the reaction cyclo[C(O)CCHCHCHCH]* → cyclo[CCCHCHCHCH]* + O* on Ir(100)
functional: rev-vdW-DF2
breaking O-C bond distance at the TS: 1.85 Å
magnitude of the TS imaginary frequency with the slab atoms held fixed: 418 cm-1
q_ads(TS), net Bader charge: -0.79 e
E_ZPE(TS) − E_ZPE(IS): -0.05 eV